DFT results

According to r2SCAN+rVV10, AlHf$_{6}$P$_{2}$ [P$\bar{6}$] has a magnetization M of 0.00 μ_B/atom.

According to r2SCAN+rVV10, the (11-20) surface of Na3SbTeSe3 [R3m] has an E$_{surf}$ of 0.32 J m⁻².

At the r²SCAN level, BIr$_{6}$ScSn [F$\bar{4}$3m] shows an atomic volume of 14.4 Å^3/atom.

According to r²SCAN, Ga$_{2}$O$_{6}$SiZn [Aem2] has a density of 5.44 g/cc and a cohesion energy of 5.14 eV per atom.